RhCoCuNi (space group C2); r²SCAN (remark: doubtful: it includes the strain energy of another functional's geometry); energy relative to the Pmm2 order with 50% unlike pairs -24.43 meV/atom